Computed values

Cr2V4N7 (space group P-6m2) was studied in DFT (r2SCAN), where its maximum local moment m_max equals 0.79 μ_B, its magnetic polarization J equals 0.00 T, its Fermi-level spin polarization magnitude equals 0.00 % and its energy of the lowest non-ferromagnetic order relative to the ferromagnetic state equals -23 meV per magnetic atom.
NaNiPtSi₃ (space group P3̄m1) was studied in r²SCAN+rVV10, where its magnetic moment per atom equals 0.00 μ_B/atom.